First-principles data

With HSE06 hybrid DFT, we obtain for orthorhombic Hf$_{2}$ZrVN$_{4}$ in #47 a net magnetic moment μ of 0.26 μ_B/atom. With optB86b-vdW, we obtain for rhombohedral NbMoSe$_{4}$ in #160 an electronic DOS in a window of about ±0.4 eV centered on the Fermi energy of 0.399 states/eV per atom. Calculations on monoclinic YInCl$_{6}$ in #5 with HSE06+D3(BJ) yield a strong optical absorption onset E$_{onset}$ at 10 μm⁻¹ of 5.400 eV, a reflectance at 589 nm of 8.139 %, a refractive index at a wavelength of 589 nm of 1.798, a k (589 nm) of 0.000, a refractive index at a wavelength of 193 nm of 2.047 and a k (193 nm) of 0.237. With HSE06 hybrid DFT, we obtain for rhombohedral TaRu$_{4}$NiAl$_{2}$ in #166 (remark: doubtful: it includes the strain energy of another functional's geometry) an enthalpy of formation of -0.63 eV/atom.